DFT results

Within EAM (force field), FeNiAl2 (P4/mmm, #123) (remark: without LO-TO splitting) is found to have a maximum zone-center phonon frequency (no LO-TO splitting) of 277 1/cm.